DFT results

With DD-PBE0 on HSE06 geometries, we obtain for the In_Hf-Ta_Hf associate in monoclinic HfO₂ (P2₁/c, no. 14) (charge -1, spin 1/2, about C1 symmetry, nucleus: Ta with 7 O at 2.01 to 2.23 Å, part of the defect and with the most spin) (remark: transition-metal guests' couplings missed their lab check; the orbital term is left out, and may be large; the isotropic part lacks core polarization) an axial ¹⁸¹Ta hyperfine coupling b (A∥ = a + 2b) of 79.4 MHz.